CaZrO3 in P4/mbm; DFT (r2SCAN); electron effective mass: 0.57 m_0
trigonal Cs$_{6}$OSe$_{2}$ in P$\bar{3}$m1; DFT (r2SCAN); electron effective mass: 0.38 m_0